Computed values

Calculations on the (11-20) surface of In3Se (space group R-3m) (3.9 Å film) with r2SCAN meta-GGA yield an average DOS within approximately ±0.2 eV of the Fermi level of 0.247 states/eV per atom.